Calculated properties

| formula | space group | system | functional | remark | result |
|---|---|---|---|---|---|
| monoclinic Hf4Se7Te | Pm, monoclinic | Bi_Se (site 1 of 7), 7.14% Bi | r2SCAN+D3(BJ) | doubtful: the moment doesn't fit the electron count, so bands are partly filled on this k-mesh | net spin moment of the cell 0.556 μB; largest spin moment on one atom 0.158 μB |
| orthorhombic Ca6N2AsP | Pmn2_1, orthorhombic | - | PET-MAD-S 1.6 (machine-learned potential) | - | volume 21.1 Å³/atom |